A Ge_Y-V_O pair in cubic yttrium oxide in Ia-3, no. 206 (charge -2, spin 1/2, on the Y site with 6 O at a mean 2.28 Å, about C1 symmetry, nucleus: Y with 5 O at 2.20 to 2.36 Å and 1 Ge at 2.94 Å, 2.94 Å from the atom with the most spin) was studied in r2SCAN on HSE06 geometries (remark: the isotropic part lacks core polarization), where its A_iso(⁸⁹Y) equals -45.3 MHz and its ⁸⁹Y uniaxial hyperfine constant (A∥ − a_iso)/2 equals -3.64 MHz.